## BiITe/platinum diselenide van der Waals heterostructure
HSE06 with a spin-orbit shift results
theoretical energy gap of PtSe₂: 1.741 eV
theoretical energy gap of BiITe: 0.974 eV

## Ba(SCN)Cl (space group P2₁/m), at 300 K
r²SCAN results
thermal diffusivity due to phonons: 0.99 mm²/s
heat-capacity-weighted anharmonic linewidth-to-frequency ratio in percent: 2.4

## thoreaulite (SnTa₂O₆), Sb(Sn) defect, in the growth that favours it most
r2SCAN with HSE06 band edges results
remark: further charges may be stable
formation energy with the Fermi level at midgap: 0.12 eV

## P63mc ZnS(10-10) [4H polytype] on I4/mmm Bi2O2Se(101)
r2SCAN+rVV10 with HSE06 band edges results
conduction band lineup (ZnS measured from Bi₂O₂Se): 1.58 eV

## AgAuP3 (space group C2/m)
r²SCAN results
V_zz at the Au nucleus: -55.4 ×10²¹ V/m²
EFG asymmetry parameter η at the Au site: 0.11
Au quadrupolar coupling constant C_Q (absolute value): 733 MHz
highest Au NQR frequency: 367 MHz

## FePS (space group P21/c), electrons
HSE06+SOC results
max. power factor/τ (T = 300 K): 7.2 ×10¹⁰ W/(m K² s)
max. power factor/τ (T = 600 K): 21 ×10¹⁰ W/(m K² s)
max. power factor/τ (T = 900 K): 36 ×10¹⁰ W/(m K² s)

## BaY₂Si₂O₇F₂ (space group P-1), vanadium on the yttrium site, site 2i at 0.17 0.2 0.62
r2SCAN with HSE06 band edges results
photoluminescence linewidth at 300 K for recombination of a valence-band hole with the defect in charge state -1: 0.73 eV

## HfCuAu (space group P4/mmm)
r²SCAN results
Au quadrupolar coupling constant C_Q (absolute value): 34.5 MHz
highest Au NQR frequency: 17.3 MHz

## Sn₃F₈ (space group P2₁/c), S(F) defect, site 4e at 0.31 0.04 0.14, in the growth that favours it most
r2SCAN+rVV10 with HSE06 band edges results
formation energy in the +3 charge state with the Fermi level at the valence band maximum: -1.58 eV
formation energy in the +2 charge state with the Fermi level at the valence band maximum: -1.19 eV
formation energy in the +1 charge state with the Fermi level at the valence band maximum: -0.21 eV

## Cd₅Te₄S (space group R3m), p-type carriers
HSE06+SOC results
300 K Seebeck coefficient when doped to 1e+21 carriers per cubic centimeter: 28 μV K⁻¹

## Ag6W3O8(TeO3)4 (space group C2/c), Mn on Te's site, site 8f at 0.08 0.36 0.04, in equilibrium with the phases into which the crystal would decompose
r2SCAN with HSE06 band edges results
formation energy with the Fermi level at midgap: 2.07 eV

## CsZn₂(BO₃)Cl₂ (space group R32), at 300 K
r²SCAN results
lattice contribution to the thermal conductivity along a within one grain of size 100 nm: 1.0 W m-1 K-1
b-axis lattice thermal conductivity of a single 100 nm grain: 1.0 W m-1 K-1
lattice thermal conductivity κ_L of an individual 100 nm crystallite along the c axis: 0.57 W m-1 K-1

## Cs₂NiF₆ (space group Fm-3m), p-type carriers
HSE06+SOC results
remark: The holes are so heavy that they may hop rather than move in bands, which the calculation assumes
300 K Seebeck coefficient when doped to 1e+18 carriers per cubic centimeter: 734 μV K⁻¹
300 K Seebeck coefficient when doped to 1e+19 carriers per cubic centimeter: 536 μV K⁻¹
300 K Seebeck coefficient when doped to 1e+20 carriers per cubic centimeter: 340 μV K⁻¹
300 K Seebeck coefficient when doped to 1e+21 carriers per cubic centimeter: 160 μV K⁻¹

## CrCo₂ (space group Cmcm)
r2SCAN+SOC results
magnetocrystalline anisotropy constant: 0.69 MJ/m³
magnetocrystalline anisotropy (MCA): 0.048 meV per magnetic atom

## TiIrAuZn (space group P4mm)
r²SCAN results
Ir quadrupolar coupling constant C_Q (absolute value): 32.2 MHz
highest Ir NQR frequency: 16.1 MHz
V_zz at the Au nucleus: -3.47 ×10²¹ V/m²
EFG asymmetry parameter η at the Au site: 0.00
Au quadrupolar coupling constant C_Q (absolute value): 45.9 MHz
highest Au NQR frequency: 23.0 MHz

## Am₆HfO₁₂ (space group R-3)
HSE results
theoretical energy band gap: 0.22 eV